DFT results

PBEsol predicts that a Mg dopant on a Ti site in cubic perovskite SrTiO$_3$ (substitution level 1/7) (remark: doubtful) has a substitution energy E$_{sub}$ of 5.81 eV.